First-principles data

With r²SCAN, we obtain for Ba8In2Si (space group C2/m, #12) an elastic constant C46 of 0.9 GPa.
With r²SCAN, we obtain for Sc3BiP2 (space group P63/mmc, #194) an elastic constant C11 of 129 GPa, an elastic constant C12 of 63.6 GPa, an elastic constant C13 of 65.2 GPa, an elastic constant C33 of 147 GPa and an elastic constant C44 of 69.2 GPa.